r2SCAN+rVV10 predicts that C8H9NO6 (P-1, No. 2) has a distance between the nearest hydrogen and oxygen atoms of 0.98 Å, a distance between the nearest hydrogen and nitrogen atoms of 1.04 Å, a distance between the nearest carbon and hydrogen atoms of 1.08 Å and a distance between the nearest carbon and oxygen atoms of 1.21 Å.